| compound | symmetry | system | functional | result |
|---|---|---|---|---|
| MgNbVO2F8 | No. 8 | +1.2% [100] uniaxial strain | r2SCAN+D3(BJ) | lattice parameter a 8.817 Å; cell length b 6.531 Å; volumetric mass density 3.037 g/cm^3; average nearest-neighbour interatomic distance 1.815 Å; minimum distance from F to its nearest neighbors 1.824 Å; longest F bond length in the first coordination shell 1.995 Å |
| Na2MgSnSe4 | I-4 | - | DFT (r2SCAN) | lattice parameter a 6.801 Å; c 10.18 Å; volumetric mass density 3.560 g/cm^3; average nearest-neighbour interatomic distance 2.634 Å |
| Sc2NbB6 | No. 191 | - | DFT (r2SCAN) | lattice parameter a 5.393 Å; c 3.436 Å; volumetric mass density 4.752 g/cm^3; average nearest-neighbour interatomic distance 2.019 Å |
| Fr2AgBiBr2Cl4 | No. 139 | - | DFT (r2SCAN) | lattice parameter a 7.718 Å; c 11.30 Å; volumetric mass density 5.253 g/cm^3; average nearest-neighbour interatomic distance 2.962 Å |